1. gaseous AsH, name: arsenic monohydride: binary-encounter-Bethe (BEB) theory on Hartree-Fock orbitals with an ωB97M-V threshold (remark: not checked against measurements) k$_{iz}$ (Maxwellian, T$_e$ = 2 eV) 3.1e-16 m³/s, k$_{iz}$ (Maxwellian, T$_e$ = 3 eV) 2.1e-15 m³/s, k$_{iz}$ (Maxwellian, T$_e$ = 5 eV) 1.1e-14 m³/s, k$_{iz}$ (Maxwellian, T$_e$ = 10 eV) 4.5e-14 m³/s
2. gaseous RuBr2(CO)4, name: dibromotetracarbonylruthenium: binary-encounter-Bethe (BEB) theory on Hartree-Fock orbitals with an ωB97M-V threshold (remark: not checked against measurements; Hartree-Fock's electronic state may differ from DFT's) k$_{iz}$ (Maxwellian, T$_e$ = 2 eV) 6.9e-16 m³/s, k$_{iz}$ (Maxwellian, T$_e$ = 3 eV) 5.1e-15 m³/s, k$_{iz}$ (Maxwellian, T$_e$ = 5 eV) 3e-14 m³/s, k$_{iz}$ (Maxwellian, T$_e$ = 10 eV) 1.5e-13 m³/s